MoN4Nb3 (P-6m2, #187)
functional: SevenNet-0 (machine-learned potential)
shear modulus (Hill average): 67.00 GPa
Young's modulus (Hill average): 186.0 GPa
elastic constant C11: 333.4 GPa
elastic constant C12: 233.3 GPa
elastic constant C13: 248.4 GPa
elastic constant C33: 387.2 GPa

VMo3N4 (P-6m2)
functional: PET-OMAD-S (machine-learned potential)
shear modulus (Hill average): 159.1 GPa
Young's modulus (Hill average): 411.4 GPa
elastic constant C11: 528.1 GPa
elastic constant C12: 189.3 GPa
elastic constant C13: 232.2 GPa
elastic constant C33: 639.6 GPa